4H-CSi (P6$_{3}$mc), F at the C position neighboring a missing Si atom, 4H polytype, charge +1, spin 1, on the hexagonal site of Si and the quasi-cubic site of C, about Cs symmetry, nucleus: C with 3 Si at 1.83 Å, with the most spin, mean of 3 alike / HSE / ¹³C Fermi contact term a 68.4 MHz / dipolar part of the ¹³C hyperfine interaction, (A∥ − A$_{iso}$)/2 23.2 MHz / local spin population from Voronoi analysis 0.535 electrons / site-projected net spin of s character (PAW sphere) 0.028 electrons / local p-channel spin population (PAW-sphere projection) 0.267 electrons